the study of doping limits (r2SCAN+rVV10, against HSE06's band edges) run on RbLuSe₂ (space group P6₃mc) finished: EF − EV at the p-type doping limit = -0.69 eV, CBM energy minus n-type Fermi-level pinning energy = -0.46 eV